We ran PBEsol on r2SCAN+rVV10 geometries on an unsupported 6-cation-layer Hf0.5Zr0.5O2 (101) slab cleaved from the tetragonal P42/nmc phase (indices on the 3.6×3.6×5.2 Å cell, Hf/Zr in alternate planes, no passivation, 1 Ba_Hf and 1 V_O per 45 Å² supercell, dopants directly beneath the surface cation layer) (remark: not checked against measurements; the doped film is only metastable) and found that its incorporation energy per Ba dopant from rocksalt BaO, with monoclinic HfO2 as by-product is -0.142 eV per Ba and its dopant-induced shift in the vacuum-level step ΔE_vac (dopant side minus far side) is -0.61 eV.
When Cl on O's site next to N on O's site in Cu2O (space group Pn-3m) (charge 0, Cs symmetry, local vibrational mode: the 2nd highest of 2 found about its light atoms) is calculated with r²SCAN (remark: the structure may be metastable in r2SCAN; may lie within the host's longitudinal optical band), the fractional contribution of the defect's nitrogen atom to the kinetic energy of the mode is 0.77, the kinetic energy fraction of the mode localized on the larger contributor of the 2 Cu neighbors at 1.85 Å from the defect N is 0.07, the fraction of the mode's kinetic energy on a Cu atom 1.85 Å from the defect's N atom (smaller fraction of 2 such atoms) is 0.07 and the angular deviation from ⟨110⟩ of the motion of the nitrogen atom in the defect is 1 deg.
When B on Si's site next to Mg on Si's site in 4H-SiC (space group P63mc) (in its lowest form at each charge) is calculated with DD-r2SCAN (remark: not checked against measurements), the trace of the relaxation volume tensor for q = -2, EF at the VBM is 1.6 Å3, the relaxation volume ΔV_rel of the -2 charge state, Fermi energy at the conduction band edge is 0.6 Å3, the rate of change of the formation energy with equibiaxial tensile strain in (001), charge -2, Fermi level at the top of the valence band is 30 meV/%, the strain sensitivity of the defect formation energy under [100] uniaxial tensile stress, signed minimum over orientations (q = -2, Fermi level at VBM) is -4 meV/% and the upper limit over orientations of the formation energy vs. tensile strain slope, uniaxial stress along [100], charge -2, Fermi energy at the valence band edge is 20 meV/%.
We ran optB88-vdW//rev-vdW-DF2 on the decomposition of SiHCl3* to SiCl3* + H* over silicon-terminated tetragonal MoSi2(112) with preadsorbed bromine (6.5 atoms/nm²) (1.24 nm² surface supercell) (remark: the same calculation in rev-vdW-DF2 missed its lab check on clean surfaces' barriers; the layer has a lower arrangement that the search missed; the surface itself rearranges; counts from the reactant's rearranged layer; the top may be too high, as its layer is in a higher form than the reactant's) and found that its transition-state energy referenced to the vapor-phase reactant is 1.24 eV.
When a vacant O site adjacent to Ga at the Zn position in wurtzite OZn (spin magnetic moments of 1 and 0 μB in charge states +2 and +1, respectively) is calculated with HSE06 (remark: one charge is never the lowest (negative U); the pair isn't bound at some charges; such energies were too low in their lab check), the vertical emission energy for radiative capture of an electron by the defect in charge state +2 is 0.60 eV and the vertical photoionisation energy for hole release from charge state +2 is 1.95 eV.
We ran r2SCAN+rVV10 on the band of the O-C stretch of CH3 bonded to O (2 modes per cell) at the reacting site after the step N-H* + Si(nPr)(OMe)3 → N-Si(nPr)(OMe)2* + MeOH on β-Si3N4(0001) (NH2: 6.0 nm⁻², NH: 6.0 nm⁻²) (1.5 nm² supercell) (remark: not checked against measurements; the product may have lower forms) and found that its surface-normal component of the infrared intensity per cell is 61 km/mol.
We ran rev-vdW-DF2 on r2SCAN+rVV10 geometries on one Se atom on suspended 1H-MoS2 monolayer with a closest-spaced top–bottom pair of S vacancies (remark: r2SCAN+rVV10 missed the one such barrier measured; bonds of the sheet break open; partly strain, at r2SCAN+rVV10's lattice constant) and found that its energy of the penetration transition state with respect to the isolated atom is -1.43 eV and its energy at the transition state for passing through, with respect to adsorption on the pristine sheet is 0.21 eV.
We ran G0W0@ωB97X-D3(BJ)//ωB97X-D3(BJ) on gaseous HfCl3(OPh) (name: trichloro(phenoxo)hafnium) (remark: not checked against measurements) and found that its EB of occupied level 19 (numbered from the HOMO, degenerate levels grouped) is 19.9 eV, its EB of occupied level 20 (numbered from the HOMO, degenerate levels grouped) is 20.3 eV, its EB of occupied level 21 (numbered from the HOMO, degenerate levels grouped) is 23.5 eV, its EB of occupied level 22 (numbered from the HOMO, degenerate levels grouped) is 24.0 eV, its EB of occupied level 23 (numbered from the HOMO, degenerate levels grouped) is 24.7 eV and its EB of occupied level 24 (numbered from the HOMO, degenerate levels grouped) is 26.6 eV.